| Compound | Symmetry | System | Theory | Remark | Result | expt. |
|---|---|---|---|---|---|---|
| a-HfO2 (6.7 OH/nm²) | - | reaction O-[C4H12NSi]* + HfCl4 → O-HfCl3* + [C4H12NSi]Cl at a full inhibitor layer of bis(dimethylamino)dimethylsilane (bound by SiMe2(NMe2)2 + H* → SiC4H12N* + C2H7N; 1.7 per nm²), surface cell area 1.19 nm², p = 10 Pa | transition-state theory on HSE06-D3(BJ)//r²SCAN+rVV10 | not checked against measurements; an unconfirmed saddle; one patch of a glass that a learned potential made; with estimated vibrations | log10 of the net rate per site in s⁻¹ at 150 °C, ignoring competing reactions -26.2; log10 of the net rate per site in s⁻¹ at 250 °C, ignoring competing reactions -18.7; log10 of the net rate per site in s⁻¹ at 350 °C, ignoring competing reactions -13.6 | - |
| vacuum-separated ZrO2 (101) slab containing 8 cation planes and constructed from the non-centrosymmetric orthorhombic structure (space group Pca2_1) | - | polar axis [001], 3 added O (peroxo) per side per 37 Å² cell | r²SCAN+rVV10 | not checked against measurements | mean bond length of oxygen with 3 cation neighbours on the positively polarised face 2.09 Å; avg. Bader charge of O (CN = 3, +P surface) -1.29 e; mean bond length of peroxide O bound to 2 cations (at the polarization's positive face) 2.24 Å; mean Bader charge of peroxide O bound to 2 cations (at the polarization's positive face) -0.68 e | - |
| gas-phase reaction Ru(CO)3(tBu-dad) → Ru(CO)2(tBu-dad) + CO | - | tBu-dad: 1,4-di-tert-butyl-1,4-diazabutadiene | PBE0-D3(BJ) | - | Ru-C bond length to the leaving ligand in the reactant 1.887 Å; cumulative Wiberg-Mayer bond order of the leaving ligand to the remaining fragment 0.95; relaxed force constant of the breaking bond 298 N/m; net charge on the dissociating ligand in the undissociated reactant from Bader analysis -0.21 e; electronic dissociation energy with fragments kept at their geometries in the reactant 244 kJ mol⁻¹ | - |
| gaseous Zn(Me-amd) | - | name: (N,N'-dimethylacetamidinato)zinc | ωB97M-V//ωB97X-D3(BJ) | - | Zn 4s character of the excess-electron orbital in the rearranged anion 68 %; N 2p character of the excess-electron orbital in the rearranged anion 15 %; N 2s character of the excess-electron orbital in the rearranged anion 6 %; excess-electron orbital weight outside the occupied shells of the isolated atoms (rearranged anion) 8 %; root-mean-square radius of the orbital occupied by the excess electron in the rearranged anion 2.0 Å | - |
| amorphous InZnO_x (In/Zn = 2/1) | - | O atom (bonded to 2 In and 2 Zn; 3.77 Å from the defect) at interstitial H (charge -1; as a hydroxyl; nearest metals In at 2.3 Å, Zn at 2.3 Å, In at 2.4 Å, In at 2.5 Å and In at 2.9 Å) | r2SCAN | not checked against measurements; a learned potential made the glass; it may ionize in a larger cell; metals trap two of the electrons, and in HSE06 such forms are almost never as stable as charge +1; includes a lasting rearrangement of the glass; without the cell's charged background, about 0.2 eV higher per unit of positive charge; with the core hole its sign may differ | initial-state chemical shift of the O 1s binding energy from its mean in the defect-free film -0.24 eV; initial-state oxygen 1s core-electron binding energy minus that of the same atom without the defect 0.03 eV | - |
| amorphous In-Ga-Zn oxide (In:Ga:Zn = 2:1:1) | - | - | r2SCAN | a learned potential made the glass | 3-fold coordinated Zn fraction 3 %; 4-fold coordinated Zn fraction 76 %; 5-fold coordinated Zn fraction 18 %; 6-fold coordinated Zn fraction 2 % | - |
| Si2H6 adsorbed on bare Si(100), with buckled dimers (p(2×2)) | - | coverage 0.85 per nm², intact | r²SCAN+rVV10 | at best metastable, as a reacted form is lower in r2SCAN+rVV10 | vacuum level shift upon adsorption -0.52 eV | - |
| La-substituted polar orthorhombic HfO2 with La on 6.25% of cation sites, having compensating vacancies on 1.56% and uncompensated vacancies on 1.56% of its O sites | - | cell and ions relaxed to zero stress, single Hf30La2O62 SQS cell | HSE06 | not checked against measurements | Hill average of the bulk modulus, KH 198 GPa; Hill shear modulus, GH 104 GPa | - |
| freestanding rutile-type TiO2 (P42/mnm) nanosheet with (101) faces and a thickness of 10 cation layers | - | bare surfaces | PBEsol on r²SCAN+rVV10 geometries | not checked against measurements | surface energy (mean of both faces) 1.14 J/m^2; absolute vacuum-level difference between the two surfaces 0.00 eV | - |
| near-interfacial (V_O + NH) defect in a-SiO2/a-InGaZnO4 heterostructure model 2 | - | at a depth of 1.7 Å in amorphous SiO2 from interface 1 | r2SCAN | one site in one model; shallow levels aren't counted | Fermi-level-independent charge state in the band gap of amorphous InGaZnO4 0.00 e | - |
| Ca-In compound Ca2In | Pnma | DFT-r2SCAN optimised structure, b0 < a0 < c0 | HSE06 + Boltzmann transport with a constant mean free path | the same calculation in r2SCAN missed its lab check | ordinary low-field Hall coefficient RH for B ∥ a at 295 K (negative for electrons) -5.82 ×10⁻¹⁰ m³/C; ordinary Hall effect (OHE) coefficient in a weak b-axis magnetic field at 295 K (negative for electrons) -0.442 ×10⁻¹⁰ m³/C; RH (ordinary, B → 0, B ∥ c, T = 295 K, negative if electron-like) -2.94 ×10⁻¹⁰ m³/C; low-field ordinary Hall constant at 295 K, averaged over field directions (positive if hole-like) -3.07 ×10⁻¹⁰ m³/C | - |
| surface-fluorinated α-Al2O3(0001), 15.3 F nm⁻² | - | ligand transfer F* + Ga(CH3)3 → CH3* + GaF(CH3)2, which hands CH3 to a top Al atom (originally bonded to 3 O and 3 F), 1.37 nm² surface cell | transition-state theory on rev-vdW-DF2//r²SCAN+rVV10 | r2SCAN+rVV10 missed its lab check on barriers; the products lie above the transition state | common logarithm of the elementary-step rate constant in s⁻¹ at 150 °C, referenced to the adsorbed state -6.4; common logarithm of the elementary-step rate constant in s⁻¹ at 250 °C, referenced to the adsorbed state -2.8; common logarithm of the elementary-step rate constant in s⁻¹ at 350 °C, referenced to the adsorbed state -0.3 | - |
| SiHI* → SiI* + H* on the Si-terminated C54-TiSi2(111) surface | - | - | r²SCAN+rVV10//rev-vdW-DF2 | not checked against measurements | ΔEr (each adsorbed species calculated separately) 0.07 eV | - |
| Rh(111) with adsorbed CH2CHOH | - | - | optB88-vdW//rev-vdW-DF2 | the same calculation in rev-vdW-DF2 missed its lab check | adsorption energy E_ads (negative = bound) -1.30 eV; ΔEf (vs. CH4(g), H2O(g), H2(g)) 1.61 eV | - |
| gas-phase dissociative electron attachment e⁻ + AlMe2(OMe) → AlMe2⁻ + OCH3 | - | - | B2GP-PLYP-D3(BJ)//ωB97X-D3(BJ) | not checked against measurements | 0 K thermochemical limit for the reaction 4.21 eV | - |
| OH-terminated amorphous SiO2 (restructured, HF uptake of 2.8 molecules nm⁻²) | - | 1.45 nm² surface cell | RPBE//r²SCAN+rVV10 | a rebuilt layer, which a real surface needn't reach; one patch of a glass that a learned potential made | vacuum potential energy step change from the unmodified surface, relative to the deep-slab potential 0.68 eV | - |
| aqueous cleavage of the Si-Si bond of SiH2(OH)-SiH2BH3⁻ (a cluster model of boron-doped silicon) by F⁻ | - | 3 extra explicit H2O, [etchant] = 1 M, associative alternative to the lowest pathway found | PBE0-D3(BJ)/SMD//B3LYP-D4 | this method missed its lab check; rough, as a constrained structure stands in for a saddle; continuum solvation is poor at so high a charge | Gibbs energy of activation at 25 °C taken as the largest increase from the reactants or any preceding minimum 127.2 kJ mol⁻¹ | - |
| Si2N2O | Cmc21 | carbon dopant on a nitrogen site, charge -1, atom: N with 3 Si at 1.70 to 1.75 Å, 2.8 Å from the defect | r2SCAN | - | net Bader charge on N in the ground state -2.31 e; change in N Bader charge relative to the perfect crystal 0.00 e | - |
| gas-phase dissociative electron attachment e⁻ + SiH3(OMe) → SiH3⁻ + OCH3 | - | - | B2GP-PLYP-D3(BJ)//ωB97X-D3(BJ) | not checked against measurements | 0 K thermochemical limit for the reaction 3.45 eV | - |
| glassy In2O3 | - | In atom (bonded to 6 O at 2.10 to 2.32 Å), pristine, quenched model 4 | HSE06 on r²SCAN geometries | such values missed their lab check, which had only other elements; a learned potential made the glass | ¹¹⁵In NQCC (C_Q) 193 MHz | - |
| wurtzite ZnO containing 16.7 at.% beryllium relative to total cations | - | σ = 0, Zn40Be8O48 SQS (one configuration), homogeneous P reversal, wurtzite → h-BN-like → inverted wurtzite | r2SCAN | the same calculation in r2SCAN+rVV10 missed its lab check; real films switch at far lower fields | Ec,int from the path's maximum slope, forward direction 23.4 MV/cm; ideal coercive field from the steepest point of the switching energy profile, backward 23.6 MV/cm | - |
| Ti-Rh compound Ti2Rh | I4/mmm | - | r2SCAN | - | unit-cell parameter a 3.050 Å; unit-cell edge length c 9.811 Å | a = 3.078, c = 9.882 Å (MoSi2 type) |
| CoSi2 (cobalt silicide) | Fm-3m | fluorite phase, (111)[-1-12] shear deformation with the remaining strain components free to relax | r2SCAN | past the first instability in r2SCAN | true stress in shear at 35% strain 20.1 GPa; true stress in shear at 38.5% strain 21.6 GPa; true stress in shear at 42% strain 21.9 GPa | - |
| gas-phase ion-pair formation e⁻ + B(allyl)Cl2 → B(allyl)Cl⁺ + Cl⁻ + e⁻ | - | - | r²SCAN-D4//ωB97X-D3(BJ) | not checked against measurements | 0 K thermochemical limit for the reaction 8.11 eV | - |
| electron-impact fragmentation of CHF2OCH3 gas into the cation CHF2OCH2⁺ and the atomic anion H⁻ | - | parent molecule: difluoromethyl methyl ether | CCSD(T)//ωB97X-D3(BJ) | not checked against measurements | 0 K thermochemical limit for the reaction 11.26 eV | - |
| conversion of the SiH2OC(CH3)(CHC(CH3)(O)) adsorbate to acetylacetonate and SiH2 adspecies at the Si-terminated (011) surface of the MnP-type phase of RhSi (unit cell with b < a < c) | - | acac: acetylacetonate | rev-vdW-DF2 | - | dTS(O-Si), breaking bond 2.08 Å; rigid-slab imaginary frequency at the first-order saddle point, given as a positive number 136 cm^-1; net Bader charge of the adsorbate at the transition state -0.56 e; zero-point energy correction to the forward activation energy -0.07 eV | - |
| amorphous In-Ga-Zn oxide (In:Ga:Zn = 1:1:2) | - | O atom (of a hydroxyl; neighbours Ga at 1.94 Å (which has 4 O), Zn at 2.05 Å (4 O), Zn at 2.21 Å (5 O); H at 0.998 Å; 1.0 Å from the defect) at interstitial H (charge +1; as a hydroxyl; nearest metals Ga at 2.4 Å, Zn at 2.5 Å, Zn at 2.6 Å, Zn at 2.8 Å and Ga at 2.9 Å) | LAK ΔSCF on r²SCAN geometries | a learned potential made the glass; without the cell's charged background, about 0.2 eV higher per unit of positive charge | O 1s chemical shift in binding energy, referenced to the average of all O sites in the defect-free film 1.93 eV | - |
| α-PbO2-type TiO2 with 2 Lu for Ti and 1 O vacancy in 8 formula units | - | lowest arrangement found, stress-free | PBEsol | the same calculation in r2SCAN+rVV10 missed its lab check; the α-PbO2-type cell is probably only metastable; the α-PbO2-type cell is partly reconstructed; these methods wrongly put other TiO2 phases below rutile; the α-PbO2-type cell's phonons weren't tested | total energy referenced to the rutile polymorph -50.4 meV per formula unit | - |
| clean RuAl(110) | - | surface Ru atom (bonded to 6 Al and 4 Ru, and to O of the adsorbate; level with the adsorbate-free surface's top heavy atom) beside intact adsorbed HCOOH, areal coverage of 1.00 per square nanometer | r²SCAN ΔSCF on r²SCAN+rVV10 geometries | its lab check passed, but had no case like this; at best metastable, as a reacted form is lower | binding energy offset of the ruthenium 3d5/2 photoemission peak from the substrate's own peak -0.01 eV; initial-state contribution to the Ru 3d5/2 core-level shift relative to the substrate peak 0.12 eV; Ru 3d5/2 core-level shift from the substrate line (final-state part only) -0.13 eV | - |
| rutile TiO2 supercell (8 formula units) with 2 La and 1 Mo substituting for Ti atoms | - | energetically most favorable arrangement found, no external stress, P1 space group, axes of the rutile parent cell with a ≤ b, single-domain fixed-cell response at 0 K | PBEsol | the same calculation in r2SCAN+rVV10 missed its lab check; the rutile cell is partly reconstructed; the cell is polar, so this may be a frozen ferroelectric's response; undoped rutile TiO2 comes out much too soft | mean static relative permittivity 35.6; static dielectric constant along a 40.4; static κ along the b axis 44.1; static k value in the c direction 22.2 | - |
| gaseous HiPr-amd | - | name: N,N'-diisopropylacetamidine | ωB97X-D3(BJ) | - | R_N–H 1.006 Å | - |
| amorphous oxide with a metal composition of In:Ga:Zn = 1:3:2 | - | In atom (bonded to 6 O; to 5 O without the defect; 2.71 Å from the defect) at interstitial H (charge +1; as a hydroxyl; nearest metals Zn at 2.4 Å, Zn at 2.5 Å, In at 2.6 Å, Ga at 2.6 Å and In at 2.7 Å) | HSE06 on r²SCAN geometries | such values missed their lab check, which had only other elements; a learned potential made the glass | ¹¹⁵In NQCC (C_Q) -319 MHz | - |